With r2SCAN+rVV10, we obtain for tetrakis(dimethylamido)hafnium adsorbed on a full inhibitor layer of butyl(dimethylamino)dimethylsilane (bound by SiMe2(nBu)(NMe2) + H* → SiC6H15* + C2H7N; 2.5 per nm²), less one molecule per cell, on amorphous HfO2 with 6.7 OH per nm² (1.19 nm² cell) (remark: not checked against measurements; includes a rearrangement of the surface; one patch of a glass that a learned potential made) an E_ads of the molecule (negative = bound) of -0.69 eV.